We ran optB88-vdW//rev-vdW-DF2 on the reaction Ru(C2H5)Cp(CO)2* → Ru(C2H5)Cp(CO)* + CO* on Ru(10-15) precovered with 8.9 O per nm² (A = 1.69 nm²) (remark: the same calculation in rev-vdW-DF2 missed its lab check on clean surfaces' barriers; the layer has a lower arrangement that the search missed; the barrier may be too high, as the path starts above the reactants' lowest state; the layer rearranges into a higher form than its reference, and a lower one may exist; the search may have missed a lower arrangement of the layer) and found that its apparent activation barrier, referenced to the gas-phase reactant is -1.43 eV.

When the reaction N2H4* → 2 NH2* on Mo(321) precovered with 10.8 F per nm² (1.11 nm² cell) is calculated with optB88-vdW//rev-vdW-DF2 (remark: the same calculation in rev-vdW-DF2 missed its lab check on clean surfaces' barriers; any barrier to entering the layer is left out), the apparent activation barrier, referenced to the gas-phase reactant is -0.67 eV.